Mg3Hg3Se5Te in P3m1 was studied in PBEsol, where its a equals 4.335 angstrom, its c lattice constant equals 21.05 angstrom, its ρ_calc equals 5.803 g/cm³ and its nearest-neighbor distance averaged over all atoms equals 2.623 angstrom.
Within HSE06, Ca2Si3O8 in C2/m (under biaxial strain of +0.5% in the (001) plane) is found to have an a of 11.06 angstrom, a unit-cell parameter b of 5.608 angstrom, a c lattice constant of 4.656 angstrom, a ρ_calc of 3.576 g/cm³, a nearest-neighbor distance averaged over all atoms of 1.834 angstrom and a minimum first-shell coordination distance d_min of Ca of 2.251 angstrom.